DFT results

* GaTlAu (Imma): GGA-PBE (remark: doubtful: the cell and its end members may not have kept one structure) mixing energy relative to AuTl₂ and AuGa₂ in the I4/mcm structure 25.91 meV atom⁻¹